Computed values

## an isolated pair of neutral Na and Si atoms, lowest electronic state found, head-on collision, by centre-of-mass energy
scalar-relativistic PBE0 results
remark: not checked against measurements
apsis of the collision at 1 eV: 1.898 Å
apsis of the collision at 3 eV: 1.720 Å
apsis of the collision at 10 eV: 1.389 Å
apsis of the collision at 30 eV: 1.061 Å
apsis of the collision at 100 eV: 0.789 Å
apsis of the collision at 300 eV: 0.581 Å

## isolated neutral Ti–Hf diatomic system, lowest state found, impact parameter b = 0, vs. E<sub>cm</sub>
scalar-relativistic LDA results
remark: not checked against measurements; lacks spin-orbit coupling, which matters here
apsis of the collision at 1 eV: 1.628 Å
apsis of the collision at 3 eV: 1.570 Å
apsis of the collision at 10 eV: 1.447 Å
apsis of the collision at 30 eV: 1.277 Å
apsis of the collision at 100 eV: 1.043 Å

## isolated neutral Zn–W diatomic system, lowest state found, impact parameter b = 0, vs. E<sub>cm</sub>
scalar-relativistic LDA results
remark: not checked against measurements; lacks spin-orbit coupling, which matters here
apsis of the collision at 1 eV: 1.986 Å
apsis of the collision at 3 eV: 1.851 Å
apsis of the collision at 10 eV: 1.614 Å
apsis of the collision at 30 eV: 1.364 Å
apsis of the collision at 100 eV: 1.097 Å

## isolated neutral Na–Au diatomic system, lowest state found, impact parameter b = 0, vs. E<sub>cm</sub>
scalar-relativistic ωB97M-V results
remark: not checked against measurements
apsis of the collision at 1000 eV: 0.544 Å
apsis of the collision at 3000 eV: 0.3737 Å

## isolated neutral Li–Ag diatomic system, lowest state found, impact parameter b = 0, vs. E<sub>cm</sub>
scalar-relativistic Hartree-Fock results
remark: not checked against measurements
apsis of the collision at 1 eV: 1.789 Å
apsis of the collision at 3 eV: 1.557 Å
apsis of the collision at 10 eV: 1.253 Å
apsis of the collision at 30 eV: 0.993 Å
apsis of the collision at 100 eV: 0.725 Å
apsis of the collision at 300 eV: 0.506 Å

## isolated neutral V–Zn diatomic system, lowest state found, impact parameter b = 0, vs. E<sub>cm</sub>
scalar-relativistic LDA results
remark: not checked against measurements
apsis of the collision at 1000 eV: 0.522 Å
apsis of the collision at 3000 eV: 0.3641 Å

## isolated neutral Rb–Pt diatomic system, lowest state found, impact parameter b = 0, vs. E<sub>cm</sub>
scalar-relativistic CCSD(T) results
remark: not checked against measurements; lacks spin-orbit coupling, which matters here
apsis of the collision at 1 eV: 1.929 Å
apsis of the collision at 3 eV: 1.830 Å
apsis of the collision at 10 eV: 1.651 Å
apsis of the collision at 30 eV: 1.441 Å
apsis of the collision at 100 eV: 1.183 Å

## isolated neutral V–Pd diatomic system, lowest state found, impact parameter b = 0, vs. E<sub>cm</sub>
scalar-relativistic LDA results
remark: not checked against measurements
apsis of the collision at 1 eV: 1.616 Å
apsis of the collision at 3 eV: 1.551 Å
apsis of the collision at 10 eV: 1.419 Å
apsis of the collision at 30 eV: 1.246 Å
apsis of the collision at 100 eV: 1.018 Å
apsis of the collision at 300 eV: 0.805 Å

## isolated neutral N–Rh diatomic system, lowest state found, impact parameter b = 0, vs. E<sub>cm</sub>
scalar-relativistic MP2 results
remark: not checked against measurements; far from CCSD(T), as second order isn't enough
apsis of the collision at 1 eV: 1.251 Å
apsis of the collision at 3 eV: 1.216 Å

## an isolated pair of neutral He and Mo atoms, lowest electronic state found, head-on collision, by centre-of-mass energy
scalar-relativistic MP2 results
remark: not checked against measurements
apsis of the collision at 1 eV: 1.832 Å
apsis of the collision at 3 eV: 1.492 Å
apsis of the collision at 10 eV: 1.167 Å
apsis of the collision at 30 eV: 0.902 Å
apsis of the collision at 100 eV: 0.637 Å
apsis of the collision at 300 eV: 0.4432 Å

## isolated neutral K–Rb diatomic system, lowest state found, impact parameter b = 0, vs. E<sub>cm</sub>
scalar-relativistic LDA results
remark: not checked against measurements
apsis of the collision at 1 eV: 2.427 Å
apsis of the collision at 3 eV: 2.127 Å
apsis of the collision at 10 eV: 1.776 Å
apsis of the collision at 30 eV: 1.446 Å
apsis of the collision at 100 eV: 1.089 Å
apsis of the collision at 300 eV: 0.807 Å

## isolated neutral Au–Pb diatomic system, lowest state found, impact parameter b = 0, vs. E<sub>cm</sub>
scalar-relativistic PBE0 results
remark: not checked against measurements
apsis of the collision at 300 eV: 1.066 Å
apsis of the collision at 1000 eV: 0.808 Å
apsis of the collision at 3000 eV: 0.605 Å

## isolated neutral Si–W diatomic system, lowest state found, impact parameter b = 0, vs. E<sub>cm</sub>
scalar-relativistic MP2 results
remark: not checked against measurements; lacks spin-orbit coupling, which matters here
apsis of the collision at 1 eV: 1.746 Å
apsis of the collision at 3 eV: 1.673 Å
apsis of the collision at 10 eV: 1.510 Å
apsis of the collision at 100 eV: 1.035 Å

## isolated neutral He–S diatomic system, lowest state found, impact parameter b = 0, vs. E<sub>cm</sub>
scalar-relativistic PBE0 results
remark: not checked against measurements
apsis of the collision at 1000 eV: 0.1762 Å
apsis of the collision at 3000 eV: 0.0893 Å

## isolated neutral Si–Ba diatomic system, lowest state found, impact parameter b = 0, vs. E<sub>cm</sub>
scalar-relativistic r2SCAN results
remark: not checked against measurements
apsis of the collision at 1000 eV: 0.565 Å
apsis of the collision at 3000 eV: 0.3794 Å

## isolated neutral Cr–Co diatomic system, lowest state found, impact parameter b = 0, vs. E<sub>cm</sub>
scalar-relativistic Hartree-Fock results
remark: not checked against measurements
apsis of the collision at 3000 eV: 0.3548 Å

## an isolated pair of neutral Ar and Ca atoms, lowest electronic state found, head-on collision, by centre-of-mass energy
scalar-relativistic Hartree-Fock results
remark: not checked against measurements
apsis of the collision at 1 eV: 2.522 Å
apsis of the collision at 3 eV: 2.094 Å
apsis of the collision at 10 eV: 1.720 Å
apsis of the collision at 30 eV: 1.379 Å
apsis of the collision at 100 eV: 0.995 Å
apsis of the collision at 300 eV: 0.729 Å

## isolated neutral B–Co diatomic system, lowest state found, impact parameter b = 0, vs. E<sub>cm</sub>
scalar-relativistic CCSD(T) results
remark: not checked against measurements
apsis of the collision at 1 eV: 1.267 Å
apsis of the collision at 3 eV: 1.191 Å
apsis of the collision at 10 eV: 1.046 Å
apsis of the collision at 30 eV: 0.873 Å
apsis of the collision at 100 eV: 0.676 Å
apsis of the collision at 300 eV: 0.4976 Å

## an isolated pair of neutral In and W atoms, lowest electronic state found, head-on collision, by centre-of-mass energy
scalar-relativistic CCSD(T) results
remark: not checked against measurements; lacks spin-orbit coupling, which matters here
apsis of the collision at 1 eV: 2.144 Å
apsis of the collision at 3 eV: 2.023 Å
apsis of the collision at 30 eV: 1.530 Å
apsis of the collision at 100 eV: 1.237 Å

## isolated neutral Kr–Mo diatomic system, lowest state found, impact parameter b = 0, vs. E<sub>cm</sub>
scalar-relativistic r2SCAN results
remark: not checked against measurements
apsis of the collision at 1 eV: 2.438 Å
apsis of the collision at 3 eV: 2.123 Å
apsis of the collision at 10 eV: 1.766 Å
apsis of the collision at 30 eV: 1.472 Å
apsis of the collision at 100 eV: 1.163 Å
apsis of the collision at 300 eV: 0.900 Å

## isolated neutral Zr–Ta diatomic system, lowest state found, impact parameter b = 0, vs. E<sub>cm</sub>
scalar-relativistic Hartree-Fock results
remark: not checked against measurements
apsis of the collision at 300 eV: 0.939 Å
apsis of the collision at 1000 eV: 0.699 Å
apsis of the collision at 3000 eV: 0.516 Å

## an isolated pair of neutral Ru and Cd atoms, lowest electronic state found, head-on collision, by centre-of-mass energy
scalar-relativistic LDA results
remark: not checked against measurements
apsis of the collision at 1 eV: 2.025 Å
apsis of the collision at 3 eV: 1.903 Å
apsis of the collision at 10 eV: 1.699 Å
apsis of the collision at 30 eV: 1.458 Å
apsis of the collision at 100 eV: 1.181 Å
apsis of the collision at 300 eV: 0.931 Å

## isolated neutral Sb–Re diatomic system, lowest state found, impact parameter b = 0, vs. E<sub>cm</sub>
scalar-relativistic r2SCAN results
remark: not checked against measurements; lacks spin-orbit coupling, which matters here
apsis of the collision at 1 eV: 1.998 Å
apsis of the collision at 3 eV: 1.914 Å
apsis of the collision at 10 eV: 1.752 Å
apsis of the collision at 30 eV: 1.540 Å
apsis of the collision at 100 eV: 1.254 Å

## isolated neutral K–Y diatomic system, lowest state found, impact parameter b = 0, vs. E<sub>cm</sub>
scalar-relativistic LDA results
remark: not checked against measurements
apsis of the collision at 1 eV: 2.288 Å
apsis of the collision at 3 eV: 2.025 Å
apsis of the collision at 10 eV: 1.708 Å
apsis of the collision at 30 eV: 1.405 Å
apsis of the collision at 100 eV: 1.077 Å
apsis of the collision at 300 eV: 0.811 Å